DFT results

formula, space group, case, method, density of states N(E) averaged over approximately E_F ± 0.2 eV [states/eV per atom], spin polarisation of the electronic states near the Fermi level [%], maximum site-projected spin moment [μB]
FePt3B2, "Fmm2, No. 42", in the unit cell of FeNi3B2, r²SCAN-L, 0.526, -14.52, 1.347